First-principles data

When a neutral S-on-Sn antisite defect (S(Sn)) in SSnTe (I41md) (24-atom cell) is calculated with DFT (LDA), the density of states within about 0.4 eV of the Fermi energy is 0.348 states/eV per atom.

We ran r2SCAN+SOC on Sn at the Al position (Sn(Al)) (next to 6 Al, 3 Ta and 3 Zr) in Al2C4Ta3Zr3 (P3m1) (1 in 6) and found that its density of states within about 0.4 eV of the Fermi energy is 0.293 states/eV per atom.